Calculated properties

SH elimination from gaseous Sn(SH)₄⁺ yielding Sn(SH)₃⁺ by ωB97M-V//ωB97X-D3(BJ) (remark: not checked against measurements) -> dissociation energy at 0 K 1.06 eV
t-zirconium dioxide, Niᵢ by HSE06 hybrid DFT -> distance from the Ni atom to its nearest neighbour, O (charge +4) 1.82 Å, distance from the Ni atom to its nearest neighbour, O (charge +3) 1.82 Å, distance from the Ni atom to its nearest neighbour, O (charge +2) 1.99 Å, distance from the Ni atom to its nearest neighbour, O (charge +1) 2.00 Å, distance from the Ni atom to its nearest neighbour, O (charge 0) 1.99 Å
BuOH adsorbed on bare RuO2(110), coverage 0.85 per nm², intact by rev-vdW-DF2 -> shortest bond from adsorbate O to surface Ru 2.14 Å
wurtzite GaN with Er on 4.17% of the cation sites, stress-free, one quasi-random Ga46Er2N48 cell, single domain by r²SCAN+rVV10 (remark: not checked against measurements) -> elastic constant C11 344 GPa, elastic constant C12 135 GPa, elastic constant C13 105 GPa, elastic constant C33 370 GPa, elastic constant C44 91 GPa
one Cs atom on free-standing pristine monolayer 1T-HfS2 by RPBE on r²SCAN+rVV10 geometries (remark: not checked against measurements; may not be converged) -> barrier to pass through the sheet from where it lands 7.79 eV
initially bare α-quartz SiO2(0001), closed by siloxane bridges, after adsorbing 2.8 HBr per nm², removal of one surface atom as H2O(g), 1.44 nm² cell by RPBE//r²SCAN+rVV10 (remark: not checked against measurements; a rebuilt layer, which a real surface needn't reach; an upper bound) -> removal energy (at the easiest site found, with any ligands taken from the surface) 2.77 eV
TiSi2 [Fddd], free-standing 0.57 nm diameter [010] nanowire, with a the shortest axis and c the longest, 15 atoms per repeat, as Ti5Si10 by RPBE on rescaled r²SCAN geometries (remark: not checked against measurements; partly reconstructed from the ideal cut) -> excess energy over the bulk crystal (0 K) 0.960 eV/atom, excess energy per nominal surface area (0 K) 1.54 J/m²
single Ta atom on suspended single-layer 1T-ZrS₂ with one V_S in the top face by HSE06+rVV10 on r²SCAN+rVV10 geometries (remark: the same calculation in r2SCAN+rVV10 missed its lab check; a lower state that displaces an atom of the sheet isn't counted) -> binding energy (at its deepest site, against the free atom, positive if bound) 6.34 eV, energy relative to an adatom on the pristine sheet (at its deepest site) -0.66 eV
4H-SiC(0001):H (one H on every first-layer Si), surface Si atom (bonded to H and 3 C; level with the surface's top heavy atom; one of 12 alike) by r²SCAN+rVV10 -> bond length Si-H 1.49 Å, bond length Si-C 1.88 Å
monoclinic HfO2 [P21/c], Re on Hf's site, net spin 0 μB at charge -3 and 1 μB at charge -4, in a metastable form at charge -3 by DD-r²SCAN (remark: one charge is never the lowest (negative U); a lower electronic state was found; the host also self-traps holes; such values missed their lab check) -> emission width at 0 K (hole capture at charge -4) 0.50 eV
indium zinc oxide (amorphous, 1 In per 5 Zn), O vacancy (charge +1; the missing O was bonded to 2 In and 2 Zn; nearest metals In at 2.0 Å, Zn at 2.1 Å, In at 2.5 Å, Zn at 2.6 Å and Zn at 3.4 Å) by r2SCAN meta-GGA (remark: not checked against measurements; a learned potential made the glass; it may ionize in a larger cell; this form is never the stable one in HSE06) -> standard deviation of the whole ESR pattern from In, Ga and H hyperfine splittings 391.9 mT, standard deviation of the whole ESR pattern from In, Ga and H hyperfine splittings (without the nucleus that adds most) 17.7 mT, participation ratio of the spin (as a share of a cell of about 150 atoms) 0.057
gallium zinc oxide (amorphous, 1 Ga per 2 Zn), H atom (of a hydroxyl; nearest O at 0.969 and 2.31 Å; its O has Ga at 1.92 Å (which has 4 O), Zn at 1.98 Å (4 O)) at interstitial H (charge -1; as a hydroxyl; nearest metals Ga at 2.3 Å, Zn at 2.4 Å, Ga at 2.7 Å, Ga at 2.8 Å and Zn at 2.9 Å) by r2SCAN meta-GGA (remark: such values missed their lab check, which had only other elements; a learned potential made the glass; metals trap two of the electrons, and in HSE06 such forms are almost never as stable as charge +1) -> quadrupole coupling C_Q of ²H 0.288 MHz, field-gradient asymmetry η 0.06